{"formula": "TiNi₄Al₅", "sg": "P4/mmm, no. 123", "xc": "PBEsol", "remark": "without LO-TO splitting", "ω_max(Γ) [cm^-1]": 373}
{"formula": "CdHfO3", "sg": "R-3", "xc": "LDA", "calculated E_gap [eV]": 2.91}
{"formula": "3R-NbS₂", "sg": "R3m, no. 160", "xc": "PBEsol+DMFT", "largest screened d-shell local moment in the paramagnetic phase [Bohr magnetons]": 0.270, "maximum short-time (τ = 0) d-shell moment [Bohr magnetons]": 1.690, "QP mass enhancement": 1.178}
{"formula": "C11b Zr₂Pd", "xc": "LDA", "density of states within about 0.2 eV of the Fermi energy [states/eV per atom]": 0.659, "average electron speed at the Fermi level [10⁵ m/s]": 4.334}